We ran r2SCAN on B$_2$CS$_3$Zr$_6$ (space group C2/m) and found that its electronic density of states near the Fermi level (within about 0.4 eV) is 0.319 states/eV per atom.
When La substituting for Nb in Nb3Au (space group Pm-3n) (8.33% La) is calculated with HSE06, the electronic density of states near the Fermi level (within about 0.4 eV) is 0.757 states/eV per atom.
When Ta substituting for Hf in HfZrV4 (space group F-43m) (1 in 4) is calculated with r2SCAN, the a is 7.289 Å, the average distance from the dopant site to its 16 nearest neighbors is 3.009 Å and the atomic volume change ΔΩ/Ω$_0$ is -0.865 %.
When a film with its surfaces parallel to the (111) planes of VPd$_3$ intermetallic (thickness of about 11 Å, with substitution of the outermost Pd by Ni) is calculated with r2SCAN (remark: doubtful: the cell isn't fully relaxed), the magnetization M is 0.25 Bohr magnetons per atom.
We ran r2SCAN on ordered Mg$_{0.8}$Zn$_{0.2}$Ag (110) (space group P4/mmm) (4.6 Å thick film) and found that its surface energy is 0.89 J/m^2.
We ran HSE06 on the Ga$_{In}$ defect (6-fold site) in indium sulfide In$_3$S$_4$ (space group I4$_1$/amd) (site fraction 1/12) and found that its electronic density of states near the Fermi level (within about 0.4 eV) is 0.274 states/eV per atom.
When the Bi$_{Sb}$ defect (site 2 of 2) in calcium antimonide CaSb (space group P$\bar{6}$2m) (site fraction 1/18) is calculated with PBEsol, the substitutional energy is 0.24 eV.
We ran r2SCAN on the (010) surface of MnOF2 (space group P21/c) (7.4 Å film) and found that its ⟨d$_{NN}$⟩ is 1.770 Å, its film thickness t from the outermost nuclear positions is 6.355 Å and its shortest interatomic contact is 1.269 Å.